Computed values

Calculations on the ligand transfer F* + BCl3 → Cl* + BFCl2, which hands Cl to a top Hf atom (originally bonded to 6 F) on a-HfOF2 (in-plane supercell area: 1.39 nm2) with HSE06-D3(BJ)//r2SCAN+rVV10 (remark: r2SCAN+rVV10 missed its lab check on barriers; a lower path may exist; a more strongly bound state lies off this path; one site of one small amorphous model; the barrier may be largely the molecule's release from another site) yield an overall activation barrier including product desorption (maximum energy increase from any state to a subsequent one) of 0.60 eV.
Calculations on the reaction N-H* + Al(NMe2)3 → N-Al(NMe2)2* + HNMe2 (first ligand exchange) on (0001) face of β-Si3N4 bearing 6.0 NH2 and 6.0 NH per 100 Å² (computational cell spanning 1.50 nm^2) with r2SCAN+rVV10 (remark: this method missed its lab check on barriers; the path ends above the lowest product, and the step's own rise may be far lower) yield an overall Ea (max. rise from any state to a later state, incl. desorption) of 1.62 eV.
Calculations on the ligand transfer F* + Al(C2H5)3 → C2H5* + AlF(C2H5)2, which hands C2H5 to a top Si atom (originally bonded to 3 O and 1 F) on amorphous SiO2 with 4.1 F/nm² (in-plane supercell area: 1.45 nm2) with ωB97M-V//r2SCAN+rVV10 (remark: r2SCAN+rVV10 missed its lab check on barriers; a higher saddle may lie on the way; a more strongly bound state lies off this path; one patch of a glass that a learned potential made; the surface is metastable, as it has a lower form) yield an overall activation barrier including product desorption (maximum energy increase from any state to a subsequent one) of 0.95 eV.
With RPBE//r2SCAN+rVV10, we obtain for the reaction (O)2Hf(NEtMe)2* + H2O → (O)2Hf(NEtMe)(OH)* + HNEtMe (co-reactant's ligand exchange; following O-H* + Hf(NEtMe)4 → O-Hf(NEtMe)3* + HNEtMe and then O-H* + O-Hf(NEtMe)3* → (O)2Hf(NEtMe)2* + HNEtMe; the grafted Hf is bonded to three O of the surface) on monoclinic HfO2(-111) with hydroxyl coverages of 2.3 OH/nm² (terminal) and 2.3 OH/nm² (bridging) (1.31 nm² simulation cell) (remark: r2SCAN+rVV10 missed its lab check on barriers; the path ends above the lowest product, and the step's own rise may be far lower) an effective energy barrier including the desorption step (largest climb from any state to any later state) of 0.64 eV.
Calculations on the ligand transfer F* + HI → I* + HF, which hands I to a top Al atom (originally bonded to 5 F) on α-AlF3(11-20) surface (in-plane supercell area: 1.39 nm2) with rev-vdW-DF2//r2SCAN+rVV10 (remark: r2SCAN+rVV10 missed its lab check on barriers; a more strongly bound state lies off this path) yield an overall activation barrier including product desorption (maximum energy increase from any state to a subsequent one) of 0.91 eV.
Calculations on P in-diffusion at Al/Sc-terminated Al3Sc(111) (P coverage 1.1 × 10¹⁴ cm⁻², on-surface → subsurface (to 2.15 Å depth), lowest-energy site for each) with BEEF-vdW on rescaled rev-vdW-DF2 geometries (remark: not checked against measurements; the saddle leads to a state with a displaced host atom) yield an overall activation energy (no ZPE) of 1.79 eV.
Calculations on the etch step *NiBr + *Br → NiBr2(g) (the Ni is an adatom, and takes Br from the terrace) on Ni(111) with a terrace Br coverage of 1.2 nm⁻² (in-plane supercell area: 0.83 nm2) with rev-vdW-DF2//r2SCAN+rVV10 (remark: not checked against measurements; a higher saddle may lie on the way; the open-shell product is less sure) yield an overall activation barrier including product desorption (maximum energy increase from any state to a subsequent one) of 3.36 eV.
With rev-vdW-DF2//r2SCAN+rVV10, we obtain for the reaction O-H* + O-Al(acac)2* → (O)2Al(acac)* + Hacac (later ligand exchange; following O-H* + Al(acac)3 → O-Al(acac)2* + Hacac; the grafted Al is bonded to one O and two OH of the surface) on α-Al2O3(0001) hydroxylated to 15.3 bridging OH/nm² (computational cell spanning 1.37 nm^2) (remark: r2SCAN+rVV10 missed its lab check on barriers; the path ends above the lowest product, and the step's own rise may be far lower) an overall Ea (max. rise from any state to a later state, incl. desorption) of 1.67 eV.
With BEEF-vdW on rescaled rev-vdW-DF2 geometries, we obtain for outward F diffusion at stepped Mo(321) (F_sub → F_ads between lowest-energy sites, starting depth ≤ 2.15 Å, weakest-bound of 6 adatoms per cell (10.8 nm⁻²), the rest coadsorbed) (remark: not checked against measurements; a lower route may have been missed) an overall activation energy (no ZPE) of 0.29 eV.
Calculations on inward diffusion of nitrogen at the Al-terminated (110) face of γ-TiAl (indices of the four-atom cell, the most weakly bound atom of an adsorbed layer of 4.4 N atoms/nm² (3 per cell), with the others left on the surface, from its most stable site up to 2.15 Å deep to that 2.15 to 5 Å deep) with RPBE on rescaled rev-vdW-DF2 geometries (remark: not checked against measurements; the shallow and deep sites lie at nearly one depth) yield an overall activation energy (no ZPE) of 2.00 eV.
With r2SCAN+rVV10 on rescaled rev-vdW-DF2 geometries, we obtain for outward transport of nitrogen atoms at the NiAl (100) facet terminated by aluminum (initial state: most stable subsurface site down to 2.15 Å, final state: most stable surface site, 1.5 N atoms nm⁻²) (remark: not checked against measurements) an overall activation energy (no ZPE) of 0.21 eV.
With rev-vdW-DF2, we obtain for inward diffusion of O at the Ru(0001) surface (the most weakly bound atom of an adsorbed layer of 15.7 O atoms/nm² (9 per cell), with the others left on the surface, from its most stable site on the surface to that up to 2.15 Å deep) (remark: not checked against measurements) an overall activation energy (no ZPE) of 4.79 eV, a zero-point energy (ZPE) contribution to the activation barrier of -0.01 eV and a pre-exponential factor k0 of the rate coefficient at 300 °C of 6.8e+12 s⁻¹.
With HSE06-D3(BJ)//r2SCAN+rVV10, we obtain for the ligand transfer F* + SiHCl(CH3)2 → Cl* + SiHF(CH3)2, which hands Cl to a top Ga atom (originally bonded to 5 F) on a-GaF3 (in-plane supercell area: 1.39 nm2) (remark: r2SCAN+rVV10 missed its lab check on barriers; a more strongly bound state lies off this path; one site of one small amorphous model) an overall activation barrier including product desorption (maximum energy increase from any state to a subsequent one) of 0.49 eV.
Calculations on the etch step *Zn + *OH + HF(g) + H2O(g) → *Zn-F + H2O(g) + H2O(g) (HF turning OH into H2O, with H2O as the proton's relay) on hydroxylated (0001) surface of wurtzite ZnO, with bridging OH at 5.6 nm⁻² (lateral cell size: 1.08 nm²) with rev-vdW-DF2//r2SCAN+rVV10 (remark: not checked against measurements; a better way to the gas may need less; a higher saddle may lie on the way; other bonds change too; the polar slab has an unscreened field; the saddle covers only a later part of the step) yield an overall Ea (max. rise from any state to a later one, incl. desorption) of 2.37 eV.
Calculations on the ligand transfer F* + HBr → Br* + HF, which hands Br to a top Zr atom (originally bonded to 6 F) on β-ZrF4(100) (1.54 nm² cell) with ωB97M-V//r2SCAN+rVV10 (remark: r2SCAN+rVV10 missed its lab check on barriers; a barrierless path may exist; a more strongly bound state lies off this path) yield an overall activation barrier including product desorption (maximum energy increase from any state to a subsequent one) of 0.85 eV.
Calculations on O out-diffusion at the Si/Ti-terminated Ti5Si3(0001) surface (4.2 O/nm² adlayer (2/cell), weakest-bound atom, 2.15–4.3 Å deep → subsurface ≤ 2.15 Å deep, most stable site of each range, rest on the surface) with rev-vdW-DF2 (remark: not checked against measurements; run without spin, though it may be magnetic) yield an overall activation energy (no ZPE) of 3.01 eV, a zero-point energy (ZPE) contribution to the activation barrier of -0.01 eV and a pre-exponential factor k0 of the rate coefficient at 300 °C of 5.7e+12 s⁻¹.
Calculations on inward oxygen diffusion at TaSi2(10-12) (Si-terminated) (θ_O = 9.8 nm⁻² (10 atoms/cell), least-bound atom, IS: lowest subsurface minimum at depth ≤ 2.15 Å, FS: lowest minimum at depth 2.15–4.3 Å, rest of the adlayer still adsorbed) with BEEF-vdW on rescaled rev-vdW-DF2 geometries (remark: not checked against measurements; the saddle leads to a state with a displaced host atom) yield an overall activation energy (no ZPE) of 3.99 eV.
Calculations on the etch step (*Ge)Ge(OH)3 + H(g) → *Ge• + GeH(OH)3(g) (H• breaking the last Ge-Ge back bond) on Ge(111) terminated with one H per outermost Ge atom (in-plane supercell area: 1.25 nm2) with HSE06-D3(BJ)//r2SCAN+rVV10 with a CCSD(T) cluster correction (remark: this method missed its lab check on barriers; no saddle was found; semilocal DFT tends to lower or remove radicals' barriers) yield an overall activation barrier including product desorption (maximum energy increase from any state to a subsequent one) of 0.37 eV.
With rev-vdW-DF2, we obtain for outward transport of fluorine atoms at the IrSi (011) facet terminated by silicon (cell axes with b < a < c, weakest-bound atom of 5.1 F/nm² adsorbed (4 per cell), the other adatoms kept on the surface, from the most stable site 2.15–4.3 Å below the surface to the most stable site within the top 2.15 Å) (remark: not checked against measurements; a whole plane shifted sideways, so it may depend on the slab's size) an overall activation energy (no ZPE) of 0.64 eV, a zero-point energy (ZPE) contribution to the activation barrier of -0.02 eV and a pre-exponential factor k0 of the rate coefficient at 300 °C of 6e+12 s⁻¹.
Calculations on the reaction H(g) + SiH3* → SiH2* + H2(g) (abstraction by a radical) at a surface Si atom on otherwise H-covered 4H-SiC(0001) (Si-H at a neighbouring site, 0.98 nm² periodic surface cell) with ωB97M-V//r2SCAN+rVV10 (remark: r2SCAN+rVV10 missed its lab check on barriers; no saddle was found) yield an effective energy barrier including the desorption step (largest climb from any state to any later state) of 0.05 eV.
With BEEF-vdW on rescaled rev-vdW-DF2 geometries, we obtain for in-diffusion of O at N-terminated ε-TaN(10-11) (weakest-bound atom of a 4.8 atoms/nm² O adlayer (4 per supercell), from its preferred adsorption site to its preferred subsurface site in the top 2.15 Å, others still adsorbed) (remark: not checked against measurements; the saddle leads to a state with a displaced host atom; the saddle leads to a state with another adatom moved) an overall activation energy (no ZPE) of 3.02 eV.
With RPBE//r2SCAN+rVV10, we obtain for the reaction SnH3* + H* → SnH2* + H2(g) (elimination from an adsorbed fragment; the group's H leaves with the other site's H) at the two atoms of one dimer (Ge-SnH3 and Ge-H) on otherwise H-covered Si(001)-2×1 (2.36 nm² cell) (remark: not checked against measurements; the path ends above the lowest product, and the step's own rise may be far lower; the path's product lies well above the lowest) an overall Ea (max. rise from any state to a later state, incl. desorption) of 1.44 eV.
With r2SCAN+rVV10, we obtain for the etch step *Ga + *AsH2 + HBr(g) → *Ga-Br + AsH3(g) (HBr turning AsH2 into AsH3; once the site has reacted with 2 HBr) on bare GaAs(110) (1.35 nm² cell) (remark: not checked against measurements; a better way to the gas may need less; the barrier may be largely the molecule's release from another site) an overall Ea (max. rise from any state to a later one, incl. desorption) of 1.03 eV.
With rev-vdW-DF2, we obtain for F in-diffusion at Ni/Si-terminated NiSi(111) (axes b < a < c, the most weakly bound atom of an adsorbed layer of 5.2 F atoms/nm² (4 per cell), with the others left on the surface, from its most stable site up to 2.15 Å deep to that 2.15 to 4.3 Å deep) (remark: not checked against measurements; metastable, as a structure with another adatom moved lies lower) an overall activation energy (no ZPE) of 0.40 eV and a zero-point energy (ZPE) contribution to the activation barrier of -0.01 eV.